Simulation summary

With r2SCAN meta-GGA, we obtain for paramelaconite (Cu4O3) a transport spin polarization for the optimal current direction of 0.0 %, a maximum altermagnetic splitting ΔE_max of 0.00 eV, an average altermagnetic spin splitting of 0.000 eV and an energy of the lowest non-altermagnetic order relative to the lowest altermagnetic order of -8.8 meV per magnetic atom.

With r2SCAN meta-GGA, we obtain for double perovskite Ca2MgTeO6 a density of 4.67 g/cm^3, an energy above the lowest-energy combination of other phases of -24 meV/atom and an E_coh of 5.07 eV per atom.

Calculations on cubic Cs2PbMnF6 [Fm-3m, no. 225] with r²SCAN+U yield a fully quasiharmonic direction-averaged coefficient of linear thermal expansion at 300 K (r²SCAN+U) of 17.6 ppm/K and a fraction of the positive contribution to thermal expansion canceled by modes with negative Grüneisen parameters at 300 K (r2SCAN+U) of 3 %.

Calculations on RbCrTe2 [P-3m1] with r²SCAN+rVV10 yield a density of 5.32 g/cm^3, an energy above the lowest-energy combination of other phases of -24 meV/atom and an E_coh of 3.19 eV per atom.